Simulation summary

Compound; Symmetry; Functional; Vibrational free energy at 50 K [meV/atom]; Vibrational free energy at 100 K [meV/atom]; Vibrational free energy at 200 K [meV/atom]; Vibrational free energy at 298 K [meV/atom]; Vibrational free energy at 600 K [meV/atom]; Vibrational free energy at 1000 K [meV/atom]
Mg2RuO4; P4122, #91; r2SCAN; 74; 73; 67; 55; -17; -168
KGe2V3O9; P63/mmc; r²SCAN+U; 71; 70; 61; 45; -38; -203
Al3O3N; R-3m; r2SCAN; 93; 93; 90; 82; 27; -98
AuGeS; Pmn21; r2SCAN; 28; 23; 2; -31; -175; -424
orthorhombic RhSi; -; r2SCAN; 46; 45; 33; 12; -92; -289
CuBSeS; Cc, #9; r2SCAN; 55; 53; 41; 20; -81; -271
KN5; Pnma, #62; r2SCAN; 108; 105; 91; 70; -20; -187
SrZr4(PO4)6; R-3; r2SCAN; 90; 88; 79; 64; -14; -169